We ran r2SCAN+rVV10 on a single carbon adatom on a bare InAs(110) surface (remark: a lower site may have been missed; the adatom is metastable, as it's lower once it enters or rearranges the surface) and found that its distance to the closest As atom at the energetically most favorable site is 1.83 angstrom, its zad − z_top(clean) at the lowest-energy site is 0.02 angstrom, its net atomic charge from Bader analysis at the most stable site is -1.13 e and its adatom spin moment magnitude (Hirshfeld) at the preferred adsorption site is 0.00 μB.